## Cu3InO2 in R-3m, No. 166
MACE-MPA-0 (machine-learned potential) results
stiffness matrix element C11: 59.45 GPa
stiffness matrix element C12: 50.15 GPa
stiffness matrix element C13: 29.75 GPa
stiffness matrix element C33: 43.29 GPa
stiffness matrix element C44: -4.95 GPa

## MoSeTe3Ti in P3m1, No. 156
LDA results
remark: doubtful
stiffness matrix element C11: 106.9 GPa
stiffness matrix element C12: 60.63 GPa
stiffness matrix element C13: 16.81 GPa
stiffness matrix element C33: 54.57 GPa
stiffness matrix element C44: -0.40 GPa

## ClCs3O in P63/mmc, No. 194
LDA results
stiffness matrix element C11: 42.09 GPa
stiffness matrix element C12: 17.14 GPa
stiffness matrix element C13: 10.23 GPa
stiffness matrix element C33: 36.90 GPa
stiffness matrix element C44: -5.62 GPa
highest zone-center phonon frequency of the computed cell: 368.0 1/cm

## YAlO3 in R-3c
PBE results
remark: doubtful: the cell is unstable against strain in DFT
stiffness matrix element C11: 96.99 GPa
stiffness matrix element C12: 416.7 GPa
stiffness matrix element C13: 84.04 GPa
stiffness matrix element C33: 346.9 GPa
stiffness matrix element C44: 110.0 GPa

## IPZn2 in P3m1, No. 156
PET-OMat-S (machine-learned potential) results
stiffness matrix element C11: 80.74 GPa
stiffness matrix element C12: 29.51 GPa
stiffness matrix element C13: 0.13 GPa
stiffness matrix element C33: 5.54 GPa
stiffness matrix element C44: -0.13 GPa

## ZnGeHf2O6 in R3
PBEsol results
remark: doubtful: the cell is unstable against strain in DFT
stiffness matrix element C11: 222.0 GPa
stiffness matrix element C12: 238.4 GPa
stiffness matrix element C13: 130.4 GPa
stiffness matrix element C33: 221.9 GPa
stiffness matrix element C44: 65.52 GPa

## Al3NiPd in P3m1, No. 156
EAM (force field) results
stiffness matrix element C11: 80.69 GPa
stiffness matrix element C12: 91.81 GPa
stiffness matrix element C13: 64.89 GPa
stiffness matrix element C33: 142.4 GPa
stiffness matrix element C44: 13.74 GPa

## NaTlGeF6 in F-43m
PBEsol results
stiffness matrix element C11: 60.94 GPa
stiffness matrix element C12: 23.58 GPa